DFT results

| Formula | Space group | System | measured | Theory | Remark | Result |
|---|---|---|---|---|---|---|
| BaPtZn | P-6m2 | (11-20) surface, 8.8 Å film | - | r2SCAN+SOC | doubtful | DOS near E$_F$ (about ±0.2 eV) 0.425 states/eV per atom |
| tetragonal PrCo2B2 | I4/mmm | - | - | hybrid DFT (HSE06) | - | DOS near E$_F$ (about ±0.2 eV) 0.237 states/eV per atom; spin polarization P close to the Fermi level 15.79 %; largest local magnetic moment (spin contribution) 1.976 μB |
| Mg2ZrIr3 | Cmmm | (010) surface, 13.4 Å film | - | BEEF-vdW | - | DOS near E$_F$ (about ±0.2 eV) 0.547 states/eV per atom |
| CaSn2Te3 | P-3m1 | (11-20) surface, 6.7 Å film | - | DFT (LDA) | - | E$_{vac}$ − E$_{VBM}$ 4.52 eV |
| (11$\bar{2}$0) La$_3$Bi$_2$Te surface | No. 164 | 9.2 Å slab | - | DFT (LDA) | - | DOS near E$_F$ (about ±0.2 eV) 0.495 states/eV per atom |
| (1 0 0) Sr$_2$AlGeAs surface | No. 11 | 14.6 Å slab | - | HISS | - | E$_{vac}$ − E$_{VBM}$ 3.52 eV |
| (1 0 0) Cs$_2$TcBr$_4$I$_2$ surface | No. 139 | 15.5 Å slab | - | HISS | - | calculated bandgap 0.00 eV |
| kesterite-type Ag$_2$ZnGeSe$_4$ | - | B on the Ge site (B$_{\mathrm{Ge}}$), 1 out of 5 | - | hybrid DFT (HSE06) | doubtful: it includes the strain energy of another functional's geometry | ΔE$_{sub}$ 1.74 eV |
| (10$\bar{1}$0) Rb$_2$NaRhCl$_6$ surface | No. 164 | 12.0 Å slab | - | HSEsol | doubtful: it includes the strain energy of another functional's geometry | surface formation energy 0.11 J m⁻² |
| LaTaN2O | Pbcm | (010) surface, 11.2 Å film | bulk LaTaN2O (phase not stated): optical gap 2.0 eV (powder, diffuse reflectance onset) | hybrid DFT (HSE06) | - | calculated bandgap 2.59 eV |
| Mg$_3$Ga | No. 187 | - | - | DFT (r2SCAN) | - | DOS near E$_F$ (about ±0.2 eV) 0.347 states/eV per atom |
| HgSe | Pmmn | (100) surface, 4.3 Å film | - | PET-OMat-S (machine-learned potential) | - | surface formation energy 0.10 J m⁻² |
| (1 0 0) Ni$_2$CuIn surface | No. 139 | 7.7 Å slab | - | optB88-vdW | - | WF 4.44 eV |
| MgNiP | P4/nmm | - | - | hybrid DFT (HSE06) | - | calculated bandgap 0.00 eV |
| Bi$_4$As$_3$ | No. 166 | Pb on the Bi site (Pb$_{\mathrm{Bi}}$) (3-fold site), 1 out of 16 | - | BEEF-vdW | - | DOS near E$_F$ (about ±0.4 eV) 0.509 states/eV per atom |
| ScSbO4 | P21/c | (001) surface, 5.3 Å film | - | HISS | - | calculated E$_g$ (direct) 4.878 eV |
| ordered MgSn$_{0.5}$Si$_{0.5}$P$_2$ | No. 82 | Ga on the Sn site (Ga$_{\mathrm{Sn}}$), 1 out of 8 | - | MACE-MPA-0 (machine-learned potential) | - | ΔE$_{sub}$ -0.45 eV |
| LaIr3Pt2 | P6/mmm | neutral La vacancy, 36-atom cell, from the pure elements | - | r2SCAN+SOC | doubtful: it includes the strain energy of another functional's geometry | formation energy E$_f$ 6.66 eV |
| Mg4RhNi | I422 | (100) surface, 12.4 Å film | - | DFT (LDA) | doubtful | DOS near E$_F$ (about ±0.2 eV) 0.430 states/eV per atom |
| Au$_4$GaSnSb$_2$ | No. 139 | - | - | DFT (r2SCAN) | doubtful | DOS near E$_F$ (about ±0.2 eV) 0.467 states/eV per atom |
| Pd$_2$Au$_7$CuSn$_6$ | No. 6 | Ag on the Au site (Ag$_{\mathrm{Au}}$) (site 5 of 7), 7.14% Ag doping | - | r2SCAN+D3(BJ) | doubtful: the cells may differ in a second way, such as a distortion that only some of them made, so their differences needn't come from the stated change | DOS near E$_F$ (about ±0.4 eV) 0.318 states/eV per atom |
| (0 1 0) Sc$_6$Cu$_5$Zn surface | No. 65 | 20.5 Å slab | - | SG4 | - | DOS near E$_F$ (about ±0.2 eV) 0.765 states/eV per atom |
| Sr$_2$SnS$_3$Se | No. 40 | neutral H interstitial defect (H$_{\mathrm{i}}$), supercell of 28 atoms | - | r2SCAN+D3(BJ)-ATM | - | total magnetization of the cell 1 μB; largest local magnetic moment (spin contribution) 0.187 μB |
| BaPd4BiP2 | P4/mmm | - | - | DFT (r2SCAN) | - | cell parameter a 4.188 Å; lattice parameter c 9.778 Å |
| Rb2SnBr2Cl4 | I4/mmm | - | - | hybrid DFT (HSE06) | - | energy of mixing ΔE$_{mix}$ (reference states: Rb$_2$SnBr$_6$ and Rb$_2$SnCl$_6$, both in space group Fm$\bar{3}$m) 3.731 meV per atom |
| PtAgCuAl3 | Pmm2 | neutral Al vacancy (site 1 of 3), 24-atom cell | - | DFT (r2SCAN) | - | average nearest-neighbor outward relaxation at the defect site -0.019 Å; largest displacement of a host atom 0.051 Å |
| Ti3Mo3Al2 | R32 | - | - | SevenNet-0 (machine-learned potential) | without LO-TO splitting | maximum zone-center phonon frequency (no LO-TO splitting) 272 cm⁻¹ |
| LiTaO$_2$ | No. 194 | - | - | hybrid DFT (HSE06) | - | m$_e$* 1.74 m_e |
| (11$\bar{2}$0) CuPt-ordered GaP$_{0.5}$As$_{0.5}$ surface | - | 3.9 Å slab | - | DFT-PBEsol | - | E$_{vac}$ − E$_{VBM}$ 5.40 eV |
| Y$_8$C$_3$NS$_4$ | No. 166 | Te on the S site (Te$_{\mathrm{S}}$) (site 2 of 2), 1 out of 8 | - | DFT-PBEsol | - | DOS near E$_F$ (about ±0.4 eV) 0.152 states/eV per atom |
| CaTlSCl | No. 160 | isolated sheet, layer count 3 | - | optB88-vdW | doubtful | WF 7.10 eV |
| MgScAu4Al2 | R-3m | neutral Au vacancy (next to 4 Al, 6 Au, 3 Mg and 1 Sc), 32-atom cell, from the pure elements | - | DFT-PBEsol | - | formation energy E$_f$ 1.01 eV |